DFT results

Crystal	Space group	Case	Functional	Remark	Result
α-quartz SiO2	P3221	As replacing O, lowest formation energy configuration for each q	DFT (r2SCAN)	not checked against measurements	relaxation volume (charge state -1, electron reservoir at the VBM) 36.7 Å³; defect relaxation volume in charge state -1 at E_F = E_CBM 21.8 Å³; gradient of formation energy against tensile biaxial strain, (001) plane, charge -1, p-type limit (E_F at VBM) -169 meV/%; lowest slope of formation energy vs. tensile strain among defect orientations, uniaxial stress along [100], charge -1, Fermi level at the valence band maximum -103 meV/%; upper limit over orientations of the formation energy vs. tensile strain slope, uniaxial stress along [100], charge -1, Fermi energy at the valence band edge -50 meV/%
reaction SiF3N(CH3)2* → N(CH3)2* + SiF3* on Ni-terminated δ-Ni2Si(100) (axes b < a < c)	-	-	rev-vdW-DF2	this method missed its lab check; DFT didn't follow the whole path	forward barrier E_a,fwd, referenced to the adsorbed reactant 0.94 eV; E_TS relative to the gas-phase reactant -0.16 eV
the gas-phase dissociative electron attachment e⁻ + CoCl2(NCMe) → CoCl(NCMe) + Cl⁻	-	NCMe: acetonitrile	ωB97M-V//ωB97X-D3(BJ)	not checked against measurements	thermochemical threshold E_th(0 K) -0.11 eV
cubic BAs	F-43m	Zr replacing B	DD-RSH-CAM	this method missed its lab check on levels	E_ZPL (hole capture, initial charge 0) 1.26 eV; lattice relaxation energy for hole capture by the 0 charge state 0.23 eV; mean phonon energy of the q → q + 1 hole-capture transition with q = 0 32 meV; S (Huang–Rhys, lower bound) for h⁺ capture at q = 0 7.2; classical activation energy for non-radiative capture of a hole by the defect with charge 0 1.14 eV; peak emission energy E_em for hole capture at charge 0 (if radiative) 1.03 eV
hydroxylated bixbyite In2O3(111) with 3.4 bridging OH/nm²	-	reaction O-ZnEt* + H2O → O-Zn(OH)* + C2H6 (co-reactant's ligand exchange; following O-H* + ZnEt2 → O-ZnEt* + C2H6; the grafted Zn is bonded to one O and one OH of the surface), surface supercell of 1.78 nm²	r2SCAN+rVV10	-	formed Zn-O bond length in the final state (FS) 1.89 Å
surface reaction AlH(N(CH3)3)(ads) → Al(N(CH3)3)(ads) + H(ads) on Ni(111)	-	-	rev-vdW-DF2	this method missed its lab check	forward barrier E_a,fwd, referenced to the adsorbed reactant 0.01 eV
an O vacancy with added H near the interface of amorphous Al2O3 on amorphous InGaZn4O7	-	0.7 Å into the amorphous Al2O3 from interface 1	DFT (r2SCAN)	one site in one model; includes a wider rearrangement of the stack; a lower structure may be missing; the passivant doesn't stay bonded at the defect; its depth differs with its charge; not checked against measurements	E_B, positive when bound, relative to interstitial H 4.5 Å deep in amorphous Al2O3, E_F = E_VBM of amorphous InGaZn4O7 0.20 eV; H binding energy relative to interstitial H 4.5 Å into a-Al2O3, positive if bound, E_F at midgap of a-InGaZn4O7 0.20 eV; E_B, positive when bound, relative to interstitial H 4.5 Å deep in amorphous Al2O3, E_F = E_CBM of amorphous InGaZn4O7 0.20 eV
H/Mo(110) (single adatom)	-	-	transition-state theory on RPBE with r2SCAN+rVV10's prefactor	the same calculation in r2SCAN+rVV10 missed its lab check on barriers	adatom hop rate per path along the second-easiest diffusion direction at 25 °C 1.2e+10 s⁻¹; adatom hop rate per path along the second-easiest diffusion direction at 100 °C 5.2e+10 s⁻¹; adatom hop rate per path along the second-easiest diffusion direction at 250 °C 2.7e+11 s⁻¹; adatom hop rate per path along the second-easiest diffusion direction at 400 °C 6.8e+11 s⁻¹